DFT results

transition-state theory on rev-vdW-DF2//r²SCAN+rVV10 (no better than guessing on published processes) gives the initial uptake of tetrakis(ethylmethylamido)hafnium with no inhibitor on bare Cu(100) surface relative to amorphous SiO₂ with 4.1 OH nm⁻² (precursor supplied at 10 Pa) (remark: this method missed its lab check on sticking probabilities; first steps on ideal surfaces, not a film's selectivity; one patch of a glass that a learned potential made; the slab has a lower form; this approach missed its lab check on selectivity; uptake on SiO2 may be too high) a log10 of the Cu(100)/SiO₂ uptake rate ratio at 150 °C of -0.9.